With GGA-PBEsol, we obtain for Ag2CuAl intermetallic [P4/mmm, no. 123] (4 GPa) (remark: without LO-TO splitting) a top optical phonon of 275 cm⁻¹.
With GFN1-xTB (tight binding), we obtain for NiCu7 intermetallic [C2/m, no. 12] (remark: without LO-TO splitting) a top optical phonon of 158 cm⁻¹.